DFT results

When the trigonal ZrS₂(0001)/rhombohedral ScCl₃(0001) heterointerface is calculated with r²SCAN+rVV10 with HSE06 band edges, the valence offset (film less substrate) is 2.10 eV and the conduction offset (film less substrate) is -1.38 eV.

When the B1 CdO(100)/spinel MgSc₂S₄(100) heterointerface is calculated with r²SCAN+rVV10 with HSE06 band edges, the valence offset (film less substrate) is -0.0235 eV and the conduction offset (film less substrate) is -1.75 eV.